## the reaction Ir(CH2CHCH2)(CO)3* + O* → Ir(CH2CHCH2)(CO)2* + CO2* on Ir(211) precovered with 7.7 O per nm², 1.82 nm² cell
optB88-vdW//rev-vdW-DF2 results
remark: the same calculation in rev-vdW-DF2 missed its lab check on clean surfaces' barriers; the barrier may be too high, as the path starts above the reactants' lowest state; a lower path, on which other bonds change too, may exist; the clean surface's cell may differ in width
energy of the transition state less that on the clean surface, both relative to the gas: 3.36 eV

## reaction Ru(Me-amd)2(CO)2* + O* → Ru(CH3NC(CH3)NCH2)(Me-amd)(CO)2* + OH* on Ru(0001) precovered with 7.5 O per nm², 1.59 nm² cell, Me-amd: N,N'-dimethylacetamidinate
optB88-vdW//rev-vdW-DF2 results
remark: the same calculation in rev-vdW-DF2 missed its lab check on clean surfaces' barriers; the clean surface was searched harder than the layer; the clean surface's cell may differ in width
energy of the transition state less that on the clean surface, both relative to the gas: 2.21 eV